First-principles data

compound & case & theory & remark & result \\
\hline
(101) surface of α-cristobalite SiO$_{2}$ with 4.9 single Si-OH groups per nm² & MoO2Cl2 adsorbed on a full inhibitor layer of (dimethylamino)trimethylsilane (bound by SiMe3(NMe2) + H* → SiC3H9* + C2H7N; 2.5 per nm²), less one molecule per cell,, in-plane cell area 1.63 nm², pressure of the gas 10 Pa & transition-state theory on r2SCAN+rVV10 & not checked against measurements; with estimated vibrations & log10 of the equilibrium fractional coverage by the intact molecule, ignoring reactions (400 °C) -8.2 \\
bare W(110) & MoCl5 adsorbed on a full inhibitor layer of p-toluidine (bound by toluidine → C7H8N* + ½ H2; 2.0 per nm²), less one molecule per cell,, 1.48 nm² cell, gas at 10 Pa & transition-state theory on r2SCAN+rVV10 & not checked against measurements; with estimated vibrations & log10 of the equilibrium fractional coverage by the intact molecule, ignoring reactions (400 °C) 0.0 \\
a-Si$_{3}$N$_{4}$ with 4.3 NH$_{2}$/nm² and 4.3 NH/nm² & bis(tert-butylimido)bis(dimethylamido)molybdenum adsorbed on a full inhibitor layer of butanal (bound by butanal → C4H8O*; 0.9 per nm²), in-plane cell area 1.16 nm², pressure of the gas 10 Pa & transition-state theory on ωB97M-V//r2SCAN+rVV10 & not checked against measurements; crowded by its periodic images; one patch of a glass that a learned potential made; the slab has a lower form; with estimated vibrations & log10 of the equilibrium fractional coverage by the intact molecule, ignoring reactions (250 °C) -3.2 \\